Simulation summary

Compound; Symmetry; Method; Shear modulus [GPa]; Young's modulus [GPa]
Cs2TlMgBr6; No. 225; r2SCAN+rVV10; 14; 35
Sn2SiSe6; C2/c; r2SCAN+rVV10; 10; 25